Pd5Ru (P-62m) / DFT (LDA) / near-Fermi-level density of states (DOS, window half-width ≈ 0.2 eV) 1.924 states/eV per atom
ScSb3Se3Te3 (Pm) / rVV10 / ΔEf -0.48 eV/atom
FeHf5S6 (P-31m) / PET-OMat-S (machine-learned potential) (remark: not the ground state; doubtful: the cell and its end members may not have kept one structure) / excess enthalpy over a mechanical mixture of P63/mmc HfS and P63/mmc FeS 30.74 meV/atom
ordered Sc0.5In0.25Al0.25N (P2/m) / DFT (r2SCAN) / GH 133.7 GPa / E_Hill 332.6 GPa / Poisson's ratio from the Hill-averaged bulk and shear moduli 0.243 / isotropic aggregate VP 8.532 km s⁻¹ / speed of sound (shear waves, polycrystal) 4.968 km s⁻¹
Ti6AuPd (Pm-3) / WC / near-Fermi-level density of states (DOS, window half-width ≈ 0.2 eV) 1.214 states/eV per atom
ordered Hg0.25Zn0.75S (P-43m) / DFT-PBEsol (remark: doubtful) / static εr 11.2
Zr4FeNi (I422) / DFT-PBEsol / near-Fermi-level density of states (DOS, window half-width ≈ 0.4 eV) 1.203 states/eV per atom / largest normal-mode wavenumber at the simulation cell's Brillouin-zone center 216.3 cm⁻¹ / excess enthalpy over a mechanical mixture of I4/mcm Zr2Ni and I4/mcm Zr2Fe 13.84 meV/atom
Ga4PAsSb2 (Pmm2), +1.5% uniaxial strain along [010], other dimensions held / vdW-DF3-opt2 / energy relative to the unstrained structure 1.419 meV/atom / uniaxial stress (+ tensile, − compressive) 1.434 GPa
ordered In0.25Al0.75As (Amm2) / DFT (r2SCAN) / calculated energy band gap 1.59 eV
Ge2MnSe4 (R-3m), at 2 GPa / SOGGA / net spin moment 0.47 μB/atom
B1 CaO, -3% biaxial strain in the (111) plane / DFT-PBEsol / calculated direct gap Eg,dir 3.769 eV; vs lab value: unstrained CaO (NaCl type, Fm-3m): smallest direct gap = 6.88 eV (single crystal, 2 K, direct gap at X point)
TaScN2 (P6_3/mmc) / DFT-PBEsol / volume 10.5 Å^3/atom
Mo2Ti3 (I4/mmm) / r2SCAN+D3(BJ) / near-Fermi-level density of states (DOS, window half-width ≈ 0.2 eV) 1.486 states/eV per atom
Zn2NbSi (P4/mmm) / optB86b-vdW / volume 14.7 Å^3/atom
Ca2Co4B4ON (Cmmm) / DFT-PBEsol / lowest optical-branch frequency at the BZ center (negative for an imaginary mode) 171.6 cm⁻¹
ordered Sc0.25Ga0.25Al0.5N (P2/m) / DFT-PBEsol / K0 237 GPa